Calculated properties

monoclinic HfO2(010) between Mo(110) electrodes with 5.6 more O per nm², Mo atom (bonded to 10 Mo at 2.57 to 3.19 Å and 1 Hf at 3.52 Å; in the electrode's outer plane) in a stack
functional: DFT-r2SCAN
remark: one small model of the interface
ground-state net Bader charge on the molybdenum atom: 0.01 e

an extra Mo atom in amorphous Ta50C25N25, relaxed from the largest voids, mean over sites
functional: DFT-r2SCAN
remark: a learned potential made the glass
Q_B(Mo), relaxed site: 0.63 e
volume assigned to molybdenum at rest by Bader partitioning of the charge density: 13.9 Å3
local moment on the Mo atom at its resting site: 0.0 Bohr magnetons
minimum interatomic distance to Mo at its resting site: 2.11 Å

2H-MoS2 in P63/mmc, Cl on S's site next to interstitial H, 2H polytype, at the measured lattice, charge 0, atom: Mo with 1 H at 1.62 Å and 5 S at 2.38 to 2.39 Å, 1.6 Å from the defect
functional: DFT-r2SCAN
net Bader charge on Mo in the ground state: 1.17 e
shift in the QTAIM atomic charge of Mo from its value in the defect-free crystal: -0.07 e

one Mo atom on free-standing single-layer trigonal-prismatic (1H) MoS2 with one top-face S vacancy, at 6% biaxial tensile strain, adatom arriving from the upper side, at its relaxed position
functional: r2SCAN+rVV10
Q_B(Mo): 0.52 e
Hirshfeld moment on Mo: 2.44 Bohr magnetons
net magnetic moment (spin): 2 Bohr magnetons
nearest-neighbor Mo-Mo distance: 2.56 Å

Mo(110)-(2×1) with 0.5 ML of O in threefold hollow sites, surface Mo atom (bonded to O and 10 Mo, and to F of the adsorbate; 1.1 Å below the adsorbate-free surface's top heavy atom; one of 4 alike) beside the adsorbed product of the step WF6 → WF5* + F*, θ = 0.89 nm⁻²
functional: r2SCAN on r2SCAN+rVV10 geometries
remark: the product may have lower forms
net Bader charge of the molybdenum atom in the ground state: 0.53 e
Q_Bader of Mo (final state, incl. core-hole charge): 0.10 e
range (max − min) of Mo 3d5/2 shifts over like atoms in the initial-state approximation: 0.33 eV

clean monoclinic HfO2(-111) slab, Mo atom (bonded to 2 O and 2 Cl, and to 2 O of the surface) of intact adsorbed MoO2Cl2, θ = 0.76 nm⁻²
functional: r2SCAN on r2SCAN+rVV10 geometries
remark: less sure, as electrons probably drifted into a level that the hole pulls down
Q_Bader of Mo (final state, incl. core-hole charge): 2.27 e
number of electrons gained by the adsorbate on core-hole formation from Bader analysis, which overestimates the charge transfer: 0.56

bare (110)-oriented tungsten surface, Mo atom (in Cl3MoO; bonded to O and 3 Cl, and to 2 W of the surface) of the adsorbed product of the step MoOCl4 → MoOCl3* + Cl*, θ = 0.88 nm⁻²
functional: r2SCAN on r2SCAN+rVV10 geometries
remark: not fully relaxed in its magnetic state; the product may have lower forms
net Bader charge of the molybdenum atom in the ground state: 0.97 e
Q_Bader of Mo (final state, incl. core-hole charge): 0.60 e
number of electrons gained by the adsorbate on core-hole formation from Bader analysis, which overestimates the charge transfer: 1.19

Ru in P63/mmc, Mo migration by the vacancy mechanism, on Ru's site, paired with a vacancy of Ru
functional: DFT-r2SCAN
molybdenum Bader net charge in the minimum-energy state: 0.83 e
magnetic moment of Mo in the lowest-energy state: 0.0 Bohr magnetons
relaxation volume in the lowest-energy state: -2.4 Å3
shortest Mo-Ru distance in the lowest-energy state: 2.62 Å

one Mo atom on free-standing monolayer 1T-HfS2 with one S vacancy in the upper face, where it lands from above
functional: r2SCAN+rVV10
Q_B(Mo): 0.10 e
Hirshfeld moment on Mo: 0.00 Bohr magnetons
net magnetic moment (spin): 0 Bohr magnetons
shortest molybdenum–sulfur distance: 2.36 Å
shortest molybdenum–hafnium distance: 2.77 Å

an extra Mo atom in amorphous SiOCN with 11% H, charge +1, mean over cells' lowest sites
functional: DFT-r2SCAN
remark: the glass is a bond-switching model
Q_B(Mo): 1.15 e
net magnetic moment (spin): 3.7 Bohr magnetons

SiO2(101) (α-cristobalite, single SiOH: 4.9 nm⁻²), Mo atom (in Cl2H2MoNO; bonded to O, N and 2 Cl, and to O of the surface) of the adsorbed product of the step O-MoOCl3* + NH3 → O-MoOCl2(NH2)* + HCl (earlier: MoOCl4 binds at O-H and loses Cl as HCl), θ = 0.61 nm⁻²
functional: r2SCAN on r2SCAN+rVV10 geometries
remark: the product may have lower forms
net Bader charge of the molybdenum atom in the ground state: 2.55 e

NbN in P-6m2, Mo migration by the interstitial mechanism
functional: DFT-r2SCAN
Q_B(Mo, TS) from Bader charge analysis: 0.60 e
Mo magnetic moment at the saddle point: 0.0 Bohr magnetons
relaxation volume ΔV_rel at the transition state: 25.3 Å3
nearest molybdenum-nitrogen distance at the transition state: 1.85 Å
nearest molybdenum-niobium distance at the transition state: 2.17 Å

hydroxylated α-Al2O3(0001) (15.3 bridging OH/nm²), Mo atom (in Cl3MoO; bonded to O and 3 Cl, and to 3 O of the surface) of the adsorbed product of the step O-H* + MoOCl4 → O-MoOCl3* + HCl, θ = 0.73 nm⁻²
functional: r2SCAN on r2SCAN+rVV10 geometries
remark: the product may have lower forms; less sure, as electrons probably drifted into a level that the hole pulls down
Q_Bader of Mo (final state, incl. core-hole charge): 2.17 e
number of electrons gained by the adsorbate on core-hole formation from Bader analysis, which overestimates the charge transfer: 0.53

extra molybdenum atom in porous organosilicate glass (SiCOH) with a 2:3 methyl-to-Si ratio, charge state +2, ground-state site in each structural model, averaged over models
functional: DFT-r2SCAN
remark: the glass is a bond-switching model
Q_B(Mo): 1.46 e
net magnetic moment (spin): 4 Bohr magnetons

4H-SiC(0001):H (one H on every first-layer Si), Mo atom (in ClMoO2; bonded to 2 O and Cl, and to Si of the surface) of the adsorbed product of the step Si-H* + MoO2Cl2 → Si-MoO2Cl* + HCl, θ = 1.02 nm⁻²
functional: r2SCAN on r2SCAN+rVV10 geometries
remark: the product may have lower forms
net Bader charge of the molybdenum atom in the ground state: 2.05 e

an extra Mo atom in amorphous GeSe2, charge 0, mean over cells
functional: DFT-r2SCAN
remark: a learned potential made the glass; the guest binds to a flaw of the glass in some cells
atoms-in-molecules charge of Mo in the pre-migration state: 1.15 e
total spin magnetic moment at the initial NEB endpoint: 0.7 Bohr magnetons
nearest-neighbour distance of Mo in the initial state of migration: 2.32 Å
host strain energy at the start of the migration path: 3.92 eV

Si0.5Ge0.5(100) with every Si–Ge dimer saturated by OH (on Si) and H (on Ge), adjacent dimers in a row oppositely oriented, Mo atom (bonded to 2 O and 2 Cl, and to O of the surface) of intact adsorbed MoO2Cl2, θ = 0.82 nm⁻²
functional: r2SCAN on r2SCAN+rVV10 geometries
remark: one random arrangement of the alloy; at best metastable, as a reacted form is lower
net Bader charge of the molybdenum atom in the ground state: 2.48 e

amorphous SiO2 film with Mo(110) top and bottom electrodes and 1.8 × 10¹⁴ cm⁻² of extra oxygen, Mo atom (bonded to 1 Si at 2.38 Å and 10 Mo at 2.58 to 3.12 Å; in the electrode's outer plane) in a stack
functional: DFT-r2SCAN
remark: one small model of the interface; the stack has a lower, rebuilt form
ground-state net Bader charge on the molybdenum atom: 0.01 e

(0001) surface of β-Si3N4 with NH2 and NH coverages of 6.0 and 6.0 nm⁻², Mo atom (in F4H2MoN; bonded to 4 F and N, and to N of the surface) of the adsorbed product of the step N-MoF5* + NH3 → N-MoF4(NH2)* + HF (earlier: MoF6 binds at N-H and loses F as HF), θ = 0.67 nm⁻²
functional: r2SCAN on r2SCAN+rVV10 geometries
remark: the product may have lower forms; less sure, as electrons probably drifted into a level that the hole pulls down
Q_Bader of Mo (final state, incl. core-hole charge): 2.46 e
number of electrons gained by the adsorbate on core-hole formation from Bader analysis, which overestimates the charge transfer: 0.71

an extra Mo atom in amorphous TaB2, relaxed from the largest voids, mean over sites
functional: DFT-r2SCAN
remark: a learned potential made the glass
Q_B(Mo), relaxed site: 0.56 e
volume assigned to molybdenum at rest by Bader partitioning of the charge density: 13.0 Å3
local moment on the Mo atom at its resting site: 0.0 Bohr magnetons
minimum interatomic distance to Mo at its resting site: 2.14 Å

single Mo atom on free-standing monolayer 1H-WS2 with a V_WS3 vacancy complex (one W and three neighbouring S, cut from the upper face), adatom arriving from the upper side, at its relaxed position
functional: r2SCAN+rVV10
Q_B(Mo): 0.92 e
Hirshfeld moment on Mo: 0.00 Bohr magnetons
net magnetic moment (spin): 0 Bohr magnetons
shortest molybdenum–sulfur distance: 2.38 Å
shortest molybdenum–tungsten distance: 2.62 Å